First-principles data

At the r²SCAN+rVV10 level, the reaction Cl* → Cl(g) (desorption of a radical) at a surface Al atom on otherwise clean AlSb(110) (a neighbouring Sb bears nothing, 1.61 nm² cell) shows a length of the Al-Cl bond before it breaks of 2.13 Å.